Calculated properties

crystal; symmetry; case; method; remark; result
Ge; Fd-3m; interstitial He at the Lomer edge dislocation, Burgers vector 1/2⟨110⟩, line along ⟨110⟩, glide plane (001), core structure: 5/7 ring, one defect per 16.1 Å of line; HSE06 on r²SCAN geometries; "the same calculation in r2SCAN missed its lab check in Si; an electronic state is unsure; the crystal between the cell's cores is strongly sheared"; "binding energy to the dislocation (positive if they attract, Fermi level 0.05 eV above the valence band) 0.54 eV; binding energy to the dislocation (positive if they attract, Fermi level 0.14 eV above the valence band) 0.54 eV"
amorphous ternary oxide containing gallium and zinc in a mole ratio of 2 to 1; -; "O atom (bonded to 2 Ga and 1 Zn; 2.45 Å from the defect) at an O vacancy with one H 2.0 Å away (charge -1; as H on metal; the missing O was bonded to 2 Ga and 2 Zn; the metals nearest to the vacant site are Ga at 1.5 Å, Zn at 1.6 Å, Ga at 2.0 Å, Zn at 2.7 Å and Zn at 2.8 Å)"; r²SCAN; "such values missed their lab check; a learned potential made the glass; metals trap two of the electrons"; "quadrupole coupling C_Q of ¹⁷O 5.17 MHz; field-gradient asymmetry η 0.37"
amorphous In-Ga oxide (In:Ga = 1:1); -; "O atom (bonded to 1 In and 2 Ga; 2.40 Å from the defect) at interstitial H (charge -1; as a hydroxyl; nearest metals Ga at 2.6 Å, In at 2.6 Å, In at 2.6 Å, Ga at 3.1 Å and In at 3.2 Å)"; LAK on r²SCAN geometries; "such values missed their lab check; a learned potential made the glass; it may ionize in a larger cell; metals trap two of the electrons, and in HSE06 such forms are almost never as stable as charge +1; includes a lasting rearrangement of the glass"; quadrupole coupling C_Q of ¹⁷O 4.87 MHz
V_O near the a-Al2O3/β-Ga2O3(-201) interface; -; 1.0 Å into the amorphous Al2O3 from interface 2; TASK; "one site in one model; shallow levels aren't counted; a lower structure may be missing"; "stable charge with the Fermi level at the VBM of β-Ga2O3 2 e; stable charge with the Fermi level at the CBM of β-Ga2O3 0.00 e"